HfO<sub>2</sub> (hafnia) (space group Pca2<sub>1</sub>), defect pair of the oxygen self-interstitial and a silicon dopant on a hafnium site, ground-state structure at each charge state q by r²SCAN (remark: not checked against measurements) → lowest principal value of the elastic dipole (positive if it expands the crystal) (charge 0) -1.4 eV, middle principal value of the elastic dipole (positive if it expands the crystal) (charge 0) 6.2 eV, highest principal value of the elastic dipole (positive if it expands the crystal) (charge 0) 15.2 eV